At the GGA-PBEsol level, Cu₄Hf₂Se₅S in Pm shows a median optical excitation energy of 3.045 eV and a ΔE_mix vs. P21/m Cu₂HfS₃ and P21/m Cu₂HfSe₃ of 0.613 meV atom⁻¹.

At the r²SCAN level, Ti₃Sn₂N₅ (100) in C2/m (film thickness 15.0 Å) shows a work function φ of 3.85 eV.

At the GGA-PBEsol level, Sr₄Ti₄O₁₁ in Pmm2 shows a ΔE_f of -3.13 eV/atom.

At the CHGNet 0.3.0 (machine-learned potential) level, GdHg (110) in Pm3̄m (film thickness 13.1 Å) shows a γ_surf of 0.45 J/m².

According to HSE03, W at the Ta position (site 1 of 3) in Ta₃Nb₅C₄ in P3m1 (1/12 substitution) has an electronic DOS in a window of about ±0.4 eV centered on the Fermi energy of 0.280 states/eV per atom.

At the PBEsol+DMFT level, CaCuO₂ in Cmcm shows a largest screened d-shell local moment in the paramagnetic phase of 0.793 μB and a maximum short-time (τ = 0) d-shell moment of 0.921 μB.

According to SevenNet-l3i5 (machine-learned potential), BaNiSi in P4/nmm has a ΔE_f of -0.47 eV/atom.

At the DFT-LDA level, Ba₂IrCuS₅O in Cm shows a calculated E_g of 0.00 eV.

At the r²SCAN level, Zn at the Al position (site 2 of 2) in In₃Al₂As₂Sb₃ in Cm (1/6 substitution) shows an a-axis lattice constant of 7.526 angstrom, a lattice constant b of 4.359 angstrom, a unit-cell parameter c of 18.36 angstrom, an average distance from the impurity site to the 4 nearest atoms of 2.621 angstrom and a ΔV_atom/V_atom of -0.987 %.

At the r²SCAN level, a neutral Ge vacancy (5-fold site) in La2Zn4SnGe3 in P-4m2 (30-atom cell) shows an avg. 1NN radial relaxation around the defect (+ outward, − inward) of -0.567 angstrom and a maximum host-atom displacement Δr_max of 2.091 angstrom.

According to HISS, Al substituting for In (4-fold site) in SrPt2In2 in P-1 (1 in 12) has an electronic DOS in a window of about ±0.4 eV centered on the Fermi energy of 0.381 states/eV per atom.

According to HSE, Ge at the Ta position in B-Ta₂O₅ in C2/c (1/8 substitution) has an a-axis lattice constant of 12.78 angstrom, a lattice constant b of 4.847 angstrom, a unit-cell parameter c of 5.497 angstrom, an average distance from the impurity site to the 6 nearest atoms of 1.904 angstrom and a ΔV_atom/V_atom of -1.438 %.

At the GGA-PBEsol level, Ta₅Nb₄Pt (101) in P4/mmm (film thickness 9.6 Å) shows a γ_surf of 2.82 J/m².

At the MS-B86bl level, Ta₂CN in P6̄m2 shows an electronic DOS in a window of about ±0.4 eV centered on the Fermi energy of 0.495 states/eV per atom.

According to MS-B86bl, Zr₂TaSi₂ in P4/mbm has a volume per atom of 17.6 Å³/atom.

According to rev-vdW-DF2, Pb at a substitutional site (site 1 of 2) in Ge in P4₃2₁2 (1/48 substitution) (remark: doubtful: it includes the strain energy of another functional's geometry) has an energy of substitution of 0.85 eV.